Calculated properties

r2SCAN+rVV10 predicts that a surface Zn atom (bonded to 4 O; 1.3 Å below the adsorbate-free surface's top heavy atom; one of 2 alike) beside intact adsorbed H2O on hydroxylated wurtzite ZnO(0001), with 5.6 bridging OH per nm² (coverage 0.92 per nm²) (remark: the slab has an unscreened polarization field; a bond of the surface opens) has a shortest bond length Zn-O of 1.97 Å and a longest bond length Zn-O of 2.03 Å.
r2SCAN+rVV10 gives a Zn atom (bonded to 3 O of the surface) of the adsorbed product of the step ZnEt* → Zn* + Et* (earlier: ZnEt2 dissociates at its bond to Et) on bare monoclinic ZrO2(-111) (coverage 0.75 per nm²) (remark: the product may have lower forms) a shortest bond length Zn-O (to the surface) of 1.83 Å, a longest bond length Zn-O (to the surface) of 2.12 Å and a height above the adsorbate-free surface's top heavy atom of 0.6 Å.